Within GGA-PBE, a (001)-oriented slab of Na$_{2}$CuInP$_{2}$ (thickness ≈ 7 Å, Li substituted for the outermost Na) is found to have a mean distance to the nearest neighbour of 2.743 Å, a height between the outermost atoms of 4.191 Å and a distance from a replaced site to the nearest atom of the rest of the film of 2.943 Å.
A Ga-for-Al substitution in Rh$_{3}$Al [P6$_{3}$/mmc] (1 out of 6) was studied in GGA-PBEsol, where its density of states within about 0.4 eV of the Fermi level equals 0.990 states/eV per atom.
Within GGA-PBEsol, a (100)-oriented surface of SrAuSi$_{3}$ [I4mm] (film 4.4 angstroms in thickness) is found to have a work function of 4.1 eV.
A Hf-for-Zr substitution in cubic ZrC (1 out of 16) was studied in PET-MAD-S 1.6 (machine-learned potential), where its substitution energy equals -0.2 eV.